Simulation summary

Formula & Symmetry & Case & Functional & Remark & Result \\
\hline
CaAg2GeSi & I4mm & - & MACE-MPA-0 (machine-learned potential) & - & lowest zone-center optical phonon frequency (negative if imaginary) 62.73 1/cm \\
Sc3GaN4 & Pmmm & - & DFT (r2SCAN) & - & crystallographic density Dx 4.912 g cm⁻³; nearest-neighbor distance averaged over all atoms 2.201 angstrom; lattice constant a 3.146 angstrom; cell parameter along the b axis 4.485 angstrom; unit-cell edge length c 6.245 angstrom; average Ga-site bond length (6 nearest neighbors) 2.202 angstrom \\
CuNCO & P21/m & - & PBEsol+D3(BJ) & doubtful & electron band mass 1.60 m_0 \\
GeSi2 & P-3m1 & pressure: 0.5 GPa & DFT (r2SCAN) & without LO-TO splitting & highest optical phonon frequency at Γ 499 1/cm \\
MgCdZn2S4 & P-42m & - & r2SCAN+D4 & - & hole eff. mass (directional harmonic avg.) 0.479 m_0 \\
Mg2La2Li2Si3Ge & C2 & - & DFT-PBEsol & - & formation energy -0.5 eV atom⁻¹ \\
Cs5K3S2Se2 & Cm & uniaxial strain ∥ [100]: -1.2% & DFT (r2SCAN) & - & lowest zone-center optical phonon frequency (negative if imaginary) 32.42 1/cm; average high-frequency dielectric constant 3.215; orientationally averaged refractive index in the long-wavelength limit 1.793 \\
K4Na4SOSe2 & I4mm & - & AM05 & - & electron band mass 0.28 m_0 \\
ScTaTi2P2 & I4mm & - & PET-MAD-S 1.6 (machine-learned potential) & - & arithmetic mean of the Voigt and Reuss shear moduli 82.50 GPa; VRH Young's modulus 208.2 GPa; elastic stiffness coefficient c11 218.0 GPa; elastic stiffness coefficient c12 119.1 GPa; elastic stiffness coefficient c13 86.56 GPa; elastic stiffness coefficient c33 295.9 GPa \\
CaSrAgGa & F-43m & - & DFT (LDA) & - & V/N 25 A^3/atom \\
LiAgZnSiSe4 & I-4 & - & DFT (LDA) & - & lowest zone-center optical phonon frequency (negative if imaginary) 41.25 1/cm \\
TiNbP2 & P-3m1 & lattice fixed to that of TiWP2 & DFT-PBEsol & - & ρλ along the c-axis 10.07 10⁻¹⁶ Ω m² \\